Calculated properties

monoclinic NaCuMnGeO₄ (space group C2) | a learned potential, on a structure that the potential relaxed and DFT didn't | MLIP-relaxed volume (no DFT relaxation): 13.01 Å^3/atom | MLIP formation energy (MLIP-relaxed structure, no DFT relaxation): -1.718 eV atom⁻¹ | MLIP energy above competing phases (MLIP-relaxed structure, no DFT relaxation): 91 meV atom⁻¹
CsCu4MgCoF18 (space group Pmmm) | r2SCAN+U | volume per atom: 13.9 Å^3/atom
rhombohedral SrNiF₆ (space group R3̄) | r²SCAN | compression modulus: 29 GPa
TeO3 (space group R-3c), (11-20) surface | r²SCAN | ionisation energy: 9.02 eV
Ca4P2Se (space group Pbam) | r²SCAN | calculated min. direct gap: 1.07 eV
NiAs2S4 (space group R-3m) | r2SCAN+rVV10 | calculated VBM–CBM gap: 0.54 eV
monoclinic NiFeInO₄ (space group Pc) | r2SCAN+U | formation energy per atom: -1.57 eV atom⁻¹
monoclinic ZrNbMoS₅ (space group Cm) | r2SCAN+rVV10 | net magnetic moment μ: 0.00 μB per atom
monoclinic BaCaTiF₇ (space group P2₁/c) | r2SCAN+U | spin-spiral energy gain over the lowest collinear state: 0.0 meV per magnetic atom | angular deviation δθ from collinearity for the nearest twisted spin pair in the magnetic spiral: 0.00 degrees | magnitude of the spin-spiral wave vector q: 0 ° per nm
trigonal ordered Co₂Ge₀.₅Si₀.₅ (space group P3m1) | r²SCAN | formation energy per atom: -0.14 eV atom⁻¹
orthorhombic CaGe₂O₅ | r²SCAN | calculated VBM–CBM gap: 3.70 eV
Ba2Fe3IrAs4 (space group Ibam) | r²SCAN | volume per atom: 21.3 Å^3/atom
tetragonal BaAu₂O₂ (space group I4₁/amd) | r²SCAN | shear elastic modulus: 17 GPa | elastic modulus (E): 46 GPa
monoclinic Cr₂SnSe₅ (space group C2/m) | r2SCAN+rVV10 | largest atomic magnetic moment: 2.99 Bohr magnetons | saturation magnetization: 0.00 T | ferromagnetic stabilization energy relative to the lowest competing magnetic order: -9 meV per magnetic atom
monoclinic CaBe(CO₃)₂ (space group C2) | HSEsol | calculated VBM–CBM gap: 7.21 eV
triclinic CuTaO₃ (space group P1̄) | r²SCAN | net magnetic moment μ: 0.00 μB per atom
orthorhombic Ag₂OF (space group Cmme) | r²SCAN (remark: the magnetic order is undecided) | largest atomic magnetic moment: 0.17 Bohr magnetons | saturation magnetization: 0.00 T | modulus of the electron spin polarization P(EF): 0.00 % | ferromagnetic stabilization energy relative to the lowest competing magnetic order: -3 meV per magnetic atom
trigonal ZnScNb₂N₅ (space group P3m1) | r²SCAN | largest atomic magnetic moment: 0.15 Bohr magnetons | saturation magnetization: 0.01 T | modulus of the electron spin polarization P(EF): 13 % | ferromagnetic stabilization energy relative to the lowest competing magnetic order: 11 meV per magnetic atom
cubic CeN (space group Fm3̄m) | r²SCAN (remark: the magnetic order is undecided) | largest atomic magnetic moment: 0.60 Bohr magnetons | saturation magnetization: 0.25 T | modulus of the electron spin polarization P(EF): 66 % | ferromagnetic stabilization energy relative to the lowest competing magnetic order: 3 meV per magnetic atom
Cr2WSe5 (space group P-3) | r2SCAN+rVV10 (remark: the magnetic order is undecided) | largest atomic magnetic moment: 3.24 Bohr magnetons | modulus of the electron spin polarization P(EF): 100 %
monoclinic Ag₃GaSnO₅ (space group C2/m) | r2SCAN+rVV10 | calculated VBM–CBM gap: 0.00 eV
tetragonal Ba₂TeF₂ (space group I4/mmm) | r2SCAN+rVV10 | crystal density: 5.54 g/cm³ | decomposition energy (negative if stable): -21 meV atom⁻¹ | E_coh per atom: 5.15 eV atom⁻¹
Li(CF4)3(PF6) (space group P-1) | r2SCAN+rVV10 | lattice energy (E_latt): 163.3 kJ mol⁻¹
monoclinic Mo₇C₂ (space group P2₁/c) | r²SCAN | crystal density: 9.48 g/cm³ | decomposition energy (negative if stable): 50 meV atom⁻¹ | E_coh per atom: 6.11 eV atom⁻¹ | DOS at the Fermi level: 0.55 per eV per atom